According to DFT-HSE06, cubic Ba<sub>2</sub>MoO<sub>6</sub>Zn in Fm-3m has a mean atomic volume of 13.3 Å³ per atom.
According to DFT-HSE06, ZrGeO4 in I41/amd has a net magnetic moment μ of 0.00 μB/atom.
According to DFT-r2SCAN, tetragonal CdRe<sub>2</sub>Ti<sub>3</sub> in P4/mmm has a surface energy of the most stable facet and termination of 0.87 J m⁻² and a work function of the most stable termination of the lowest-energy surface of 3.87 eV.
According to DFT-r2SCAN, a neutral vacant nitrogen site in trigonal Hf<sub>3</sub>N<sub>4</sub>Sc<sub>2</sub> in P-3m1 (N-rich growth conditions) has an energy of formation of 4.39 eV.
At the DFT-r2SCAN level, orthorhombic O<sub>8</sub>Sn<sub>2</sub>Te<sub>3</sub> in Cmcm shows a modulus of elasticity in shear of 16 GPa and a Young's modulus (Y) of 41 GPa.
According to the study of a defect in HSE06 (with r²SCAN's lattice and size correction), V on Hf's site in cotunnite HfO2 in Pnma has an E<sub>C</sub> − E<sub>D</sub> (HSE06) of 3.95 eV, a HSE06 defect acceptor level above the VBM of 1.85 eV and a deepest defect level from the nearest band edge (HSE06) of 1.85 eV.
At the r²SCAN+rVV10 level, an orthorhombic AsGeY<sub>2</sub>(111) slab in Cmcm shows a work function of 3.64 eV.
At the an optimally tuned hybrid with spin-orbit coupling level, orthorhombic Ag<sub>2</sub>Cs<sub>2</sub>Te<sub>4</sub>Zr in C222 shows a calculated energy band gap of 2.40 eV.
At the DFT-HSE06 level, CdPdTeO6 in P-31c shows a calculated minimum direct band gap of 3.38 eV.
At the the study of adsorption in HSE06 (starting from r²SCAN's structures) level, a chalcopyrite silver aluminum sulfide(110) slab shows an adsorption energy E<sub>ads</sub> of CO calculated with the HSE06 hybrid functional of -0.46 eV.
At the DFT-r2SCAN level, Zr3BiO in Cmcm shows a net magnetic moment μ of 0.00 μB/atom.
According to DFT-r2SCAN, a stannite CuInSe<sub>4</sub>Zn<sub>2</sub>(102) slab has a specific surface energy of 0.44 J m⁻².
According to r²SCAN+rVV10, anti-Th3P4-type Nd<sub>4</sub>Sb<sub>3</sub> has an elongation of the Wulff shape of 1, an equilibrium morphology flatness of 1, an area-weighted mean surface energy from the Wulff construction of 1.11 J m⁻², a formation energy of a 5-nanometer particle of -1.020 eV/atom, a sphericity of the equilibrium crystal shape of 0.99 and a {100} Wulff area fraction of 8.4 %.
According to DFT-r2SCAN, tetragonal Al<sub>5</sub>FeY in P4/mmm has a modulus of elasticity in shear of 73 GPa and a Young's modulus (Y) of 173 GPa.
According to DFT-r2SCAN, cubic AgBi<sub>4</sub>Dy<sub>4</sub>Pd<sub>3</sub> in P-43m (remark: 4f moments left out) has a net magnetic moment μ of 0.00 μB/atom.
At the DFT-r2SCAN level, orthorhombic GeSiTi in Fdd2 shows a mass density of 5.53 g/cm^3, an E<sub>hull</sub> (compound itself excluded from the hull) of 97 meV per atom, a cohesive energy of 4.84 eV/atom and an electronic DOS g(E<sub>F</sub>) of 0.36 per eV per atom.
According to r²SCANh, ScIn8Ga16Al7O48 in C2 has a calculated energy band gap of 3.71 eV.
At the r²SCAN+rVV10 level, orthorhombic AlBCdO<sub>4</sub> in Pnma shows an E<sub>form</sub> of -2.54 eV/atom.
At the r²SCAN+rVV10 level, rhombohedral Ge<sub>4</sub>SeSnTe<sub>4</sub> in R3m shows a mass density of 6.09 g/cm^3, an E<sub>hull</sub> (compound itself excluded from the hull) of 33 meV per atom and a cohesive energy of 3.36 eV/atom.
At the DFT-r2SCAN level, orthorhombic Ag<sub>2</sub>PdY in Pmmn shows a mean atomic volume of 19.0 Å³ per atom.
According to DFT-r2SCAN, the (0001) surface of HfZrAu2Ga2 in P-6m2 (remark: on the Hf side of (0001), with the saddle 0.65 eV below the gas) has a r2SCAN activation energy for NH<sub>3</sub> dissociation from the gas phase of 0.00 eV.
At the r²SCAN+rVV10 level, monoclinic Cd<sub>4</sub>Ga<sub>2</sub>HgSe<sub>8</sub> in P2 shows a mean atomic volume of 27.2 Å³ per atom.
According to DFT-HSE06, monoclinic As<sub>2</sub>BaGa<sub>2</sub> in P2<sub>1</sub>/c has a calculated minimum direct band gap of 1.86 eV.
According to RPBE, a tetragonal AlFe<sub>6</sub>Ge(001) slab in P4/mmm (slab: large) has a RPBE ΔE<sub>ads</sub>(*O) of -1.152 eV.